Computed values

At the r2SCAN+rVV10 level, the reaction C5H9O2* → C5H9O* + O* at a full inhibitor layer of pivalic acid (bound by tBuCOOH → C5H9O2* + ½ H2; 3.9 per nm²) on clean (100) surface of TiN (in-plane cell area 1.78 nm²) shows a Bader net atomic charge of the reacting Ti at the saddle point of 1.94 e, a Bader net atomic charge of the reacting C at the saddle point of 0.66 e and a Bader net atomic charge of the reacting O at the saddle point of -0.95 e.